Computed values

We ran PBEsol ΔSCF on r2SCAN+rVV10 geometries on a Br atom (in Br3Ti; bonded to Ti) of reacted TiBr4 (split into Br3Ti (on O and Ru) and Br (on Ru)) on Ru(0001) surface with a 1/4 ML p(2×2) oxygen adlayer in hcp hollow sites (adsorbed at a surface density of 0.99 × 10¹⁴ per cm²) (remark: not checked against measurements; other products may be lower) and found that its ΔBE(Br 3d5/2) vs. Br bonded to Ti in TiBr₄(g) (adsorbate-free surface work function Φ added) is -2.44 eV. We ran PBEsol ΔSCF on r2SCAN+rVV10 geometries on a Br atom (bonded to Ti, and to Ir of the surface; one of 3 alike) of intact adsorbed TiBr4 on adsorbate-free Ir(111) (adsorbed at a surface density of 0.98 × 10¹⁴ per cm²) (remark: not checked against measurements) and found that its ΔBE(Br 3d5/2) vs. Br bonded to Ti in TiBr₄(g) (adsorbate-free surface work function Φ added) is -1.73 eV. We ran all-electron r2SCAN ΔSCF on r2SCAN+rVV10 geometries on a Br atom (bonded to Hf; one of 4 alike) of gaseous hafnium tetrabromide (HfBr4) (isolated molecule) (remark: its lab check passed, but lacked some of these elements) and found that its ΔBE(Br 3d5/2) vs. Br bonded to H in HBr(g) is -1.13 eV. We ran all-electron r2SCAN ΔSCF on r2SCAN+rVV10 geometries on a Br atom (bonded to Br; one of 2 alike) of gaseous bromine (Br2) (single molecule in vacuum) and found that its ΔBE(Br 3d5/2) vs. Br bonded to H in HBr(g) is 0.10 eV. When a Br atom (bonded to Ti, and to Al of the surface; Br-Ti 2.77 Å, Br-surface Al 2.39 Å; one of 2 alike) of intact adsorbed TiBr4 on bare α-Al2O3(0001) (coverage 0.73 per nm²) is calculated with PBEsol ΔSCF on r2SCAN+rVV10 geometries (remark: not checked against measurements; partly dissociated, with a bond stretched by over 18%), the ΔBE(Br 3d5/2) vs. Br bonded to Ti in TiBr₄(g) is -1.67 eV. We ran HSE06 ΔSCF on r2SCAN+rVV10 geometries on a Br atom (bonded to Ta of the surface; accepting an H bond from O) of reacted HBr (split into Br (on Ta) and H (on O)) on non-crystalline Ta₂O₅ carrying 4.7 OH per nm² of surface (adsorbed at a surface density of 0.79 × 10¹⁴ per cm²) (remark: not checked against measurements; one small patch, and a learned potential made the glass; the surface is metastable, as it has a lower form; other products may be lower) and found that its ΔBE(Br 3d5/2) vs. Br bonded to H in HBr(g) is -4.18 eV. We ran r2SCAN ΔSCF on r2SCAN+rVV10 geometries on a Br atom (bonded to 4 Cu of the surface) of reacted HBr (split into Br (on Cu) and H (on Cu)) on adsorbate-free Cu(100) (adsorbed at a surface density of 0.99 × 10¹⁴ per cm²) (remark: not checked against measurements; other products may be lower) and found that its ΔBE(Br 3d5/2) vs. Br bonded to H in HBr(g) (adsorbate-free surface work function Φ added) is -3.61 eV, its Br 3d5/2 BE shift, initial-state part (adsorbate-free surface WF added, reference: Br bonded to H in gas-phase HBr) is 0.38 eV and its Br 3d5/2 BE shift due to final-state effects, referenced to Br bound to H in HBr vapor (WF of the adsorbate-free surface added to the BE) is -3.99 eV.